DFT results

Zr₂NiAl₈ (No. 123) was studied in DFT-LDA, where its electronic density of states near the Fermi level (within about 0.4 eV) equals 0.384 states/eV per atom.
Within HSE, a Zr_Ca center in CaTi₃Bi₄ (No. 69) (1/4 substitution) is found to have an electronic density of states near the Fermi level (within about 0.4 eV) of 0.332 states/eV per atom.
Within optPBE-vdW, CaZnIn₅ (No. 123) is found to have an electronic density of states near the Fermi level (within about 0.4 eV) of 0.431 states/eV per atom.
TiNb₂Si₃Ge₃ (No. 5) was studied in optB88-vdW, where its electronic density of states near the Fermi level (within about 0.4 eV) equals 0.309 states/eV per atom.